Calculated properties

Q: What does PBE give for BaTaIr5B2 (P4/mmm)?
A: The volume is 17 Å³ per atom.